Calculated properties

When an In atom (bonded to 6 O; 2.16 Å from the defect) at an O vacancy holding one H (charge +1; as H on metal; the missing O was bonded to 4 In; nearest metals In at 2.2 Å, In at 2.3 Å, In at 2.5 Å, In at 2.7 Å and Zn at 2.9 Å) in indium zinc oxide (amorphous, 5 In per 1 Zn) is calculated with r2SCAN (remark: not checked against measurements; a learned potential made the glass; without the cell's charged background, about 0.2 eV higher per unit of positive charge; with the core hole its sign may differ), the In 1s BE shift (initial state only) vs. mean In BE of the defect-free film is 0.17 eV and the defect-induced initial-state shift in the In 1s binding energy of the same atom is 0.33 eV. We ran r2SCAN on an In atom (bonded to 5 O; 2.77 Å from the defect) at an O vacancy holding two H (charge 0; as two H on metals; the missing O was bonded to 4 In; nearest metals In at 2.1 Å, In at 2.2 Å, In at 2.6 Å, In at 2.6 Å and In at 3.5 Å) in indium gallium oxide (amorphous, 2 In per 1 Ga) (remark: not checked against measurements; a learned potential made the glass; with the core hole its sign may differ) and found that its In 1s BE shift (initial state only) vs. mean In BE of the defect-free film is -0.07 eV and its defect-induced initial-state shift in the In 1s binding energy of the same atom is 0.08 eV. When an In atom (with a share of the trapped electrons; neighbours O at 2.13, 2.17, 2.20 and 2.63 Å; nearest metal In at 2.92 Å; 4.36 Å from the defect) at interstitial H (charge -1; as a hydroxyl; nearest metals Ga at 2.4 Å, Zn at 2.6 Å, In at 2.8 Å, In at 2.9 Å and Ga at 3.2 Å) in amorphous In-Ga-Zn oxide (In:Ga:Zn = 1:4:1) is calculated with r2SCAN (remark: not checked against measurements; a learned potential made the glass; metals trap two of the electrons, and in HSE06 such forms are almost never as stable as charge +1; without the cell's charged background, about 0.2 eV higher per unit of positive charge; with the core hole its sign may differ), the In 1s BE shift (initial state only) vs. mean In BE of the defect-free film is -0.01 eV and the defect-induced initial-state shift in the In 1s binding energy of the same atom is -0.03 eV. We ran r2SCAN on an In atom (bonded to 4 O and 1 H; to 5 O without the defect; 1.86 Å from the defect) at an O vacancy holding one H (charge +1; as H on metal; the missing O was bonded to 1 In and 3 Zn; nearest metals Zn at 1.9 Å, In at 2.1 Å, Zn at 2.3 Å, Zn at 2.8 Å and Zn at 3.2 Å) in indium zinc oxide (amorphous, 1 In per 3 Zn) (remark: not checked against measurements; a learned potential made the glass; without the cell's charged background, about 0.2 eV higher per unit of positive charge; with the core hole its sign may differ) and found that its In 1s BE shift (initial state only) vs. mean In BE of the defect-free film is 0.48 eV and its defect-induced initial-state shift in the In 1s binding energy of the same atom is 0.38 eV.